DFT results

Au4SiBi (Cmcm) by r²SCAN => mean Bader charge (Au) -0.45 e, mean Bader charge (Si) 1.04 e, mean Bader charge (Bi) 0.76 e
Ti$_{5}$GaSb$_{2}$ (I4/mcm) by r²SCAN => mean Bader charge (Ti) 0.98 e, mean Bader charge (Ga) -1.44 e, mean Bader charge (Sb) -1.73 e
SrIrZn$_{2}$ (R3m) by r²SCAN => mean Bader charge (Sr) 1.37 e, mean Bader charge (Ir) -1.50 e, mean Bader charge (Zn) 0.06 e
Na$_{2}$RaFeV$_{2}$O$_{8}$ (C2/m) by r2SCAN+U => mean Bader charge (Na) 0.90 e, mean Bader charge (Ra) 1.67 e, mean Bader charge (Fe) 1.57 e, mean Bader charge (V) 2.23 e, mean Bader charge (O) -1.19 e
CaSc$_{2}$Se$_{4}$ (Cmcm) by r²SCAN => mean Bader charge (Ca) 1.52 e, mean Bader charge (Sc) 1.82 e, mean Bader charge (Se) -1.29 e
ordered Rb$_{0.5}$Na$_{0.5}$F (P4/nmm) by r²SCAN => mean Bader charge (Rb) 0.89 e, mean Bader charge (Na) 0.88 e, mean Bader charge (F) -0.89 e
Ti$_{2}$Rh$_{5}$GaB$_{2}$ (P4/mbm) by r²SCAN => mean Bader charge (Ti) 1.54 e, mean Bader charge (Rh) -0.67 e, mean Bader charge (Ga) 0.48 e, mean Bader charge (B) -0.09 e
SrLaMnN$_{4}$ (P2$_{1}$/m) by r²SCAN => mean Bader charge (Sr) 1.57 e, mean Bader charge (La) 1.95 e, mean Bader charge (Mn) 1.56 e, mean Bader charge (N) -1.27 e
Ba$_{5}$Si$_{6}$ (Cmmm) by r²SCAN => mean Bader charge (Ba) 1.10 e, mean Bader charge (Si) -0.92 e
V$_{3}$MoRu$_{2}$ (Cmmm) by r²SCAN => mean Bader charge (V) 0.97 e, mean Bader charge (Mo) -0.50 e, mean Bader charge (Ru) -1.21 e
K$_{3}$Tl$_{2}$Br$_{5}$ (C2/m) by r2SCAN+rVV10 => mean Bader charge (K) 0.83 e, mean Bader charge (Tl) 0.70 e, mean Bader charge (Br) -0.78 e
Zr$_{4}$AlC$_{3}$ (P6$_{3}$/mmc) by r²SCAN => mean Bader charge (Zr) 1.80 e, mean Bader charge (Al) -0.95 e, mean Bader charge (C) -2.08 e
Ga$_{5}$Al (P2$_{1}$/m) by r²SCAN => mean Bader charge (Ga) -0.17 e, mean Bader charge (Al) 0.86 e
C$_{10}$H$_{12}$IN$_{3}$ (P-1) by r2SCAN+rVV10 => mean Bader charge (C) 0.12 e, mean Bader charge (H) 0.09 e, mean Bader charge (N) -0.53 e, mean Bader charge (I) -0.72 e
K$_{2}$RuO$_{3}$ (P6$_{3}$/m) by r²SCAN => mean Bader charge (K) 0.86 e, mean Bader charge (Ru) 1.35 e, mean Bader charge (O) -1.03 e
BaAg$_{3}$Zn (P6$_{3}$/mmc) by r²SCAN => mean Bader charge (Ba) 1.28 e, mean Bader charge (Ag) -0.47 e, mean Bader charge (Zn) 0.13 e
ScRuAl (Pnma) by r²SCAN => mean Bader charge (Sc) 1.54 e, mean Bader charge (Ru) -3.02 e, mean Bader charge (Al) 1.48 e
C$_{9}$H$_{10}$N$_{2}$O$_{5}$ (P-1) by r2SCAN+rVV10 => mean Bader charge (C) 0.66 e, mean Bader charge (H) 0.29 e, mean Bader charge (O) -1.24 e, mean Bader charge (N) -1.31 e
Sn2Se3 (Cc) by r2SCAN+rVV10 => mean Bader charge (Sn) 1.07 e, mean Bader charge (Se) -0.71 e
La$_{2}$ThSe$_{5}$ (Pnma) by r2SCAN+rVV10 => mean Bader charge (La) 1.86 e, mean Bader charge (Th) 2.23 e, mean Bader charge (Se) -1.19 e
CoRu4Ir4 (I4/mmm) by r²SCAN => mean Bader charge (Co) 0.40 e, mean Bader charge (Ru) 0.19 e, mean Bader charge (Ir) -0.29 e
Ba2SrPuO6 (P21/c) by r2SCAN+U => mean Bader charge (Ba) 1.58 e, mean Bader charge (Sr) 1.60 e, mean Bader charge (Pu) 2.63 e, mean Bader charge (O) -1.23 e
BaPdAuGa$_{2}$ (P4/nmm) by r²SCAN => mean Bader charge (Ba) 1.30 e, mean Bader charge (Pd) -0.72 e, mean Bader charge (Au) -1.14 e, mean Bader charge (Ga) 0.28 e
HfNb$_{2}$Pd$_{9}$ (I4/mmm) by r²SCAN => mean Bader charge (Hf) 1.83 e, mean Bader charge (Nb) 1.50 e, mean Bader charge (Pd) -0.54 e